Computed values

With PBEsol, we obtain for Sn at the Ge position (SnGe) (next to 2 Ge, 2 Ni and 4 Pd) in Pd₃NiGe₄ (Pm, #6) (1 in every 16 substituted) a N(E) within ~0.4 eV of E_F of 0.297 states/eV per atom.
With r²SCAN, we obtain for a (010) slab of Sc₃GeTe₂ (C2/c, #15) (slab thickness = 18.1 Å) a vacuum work function of 3.58 eV.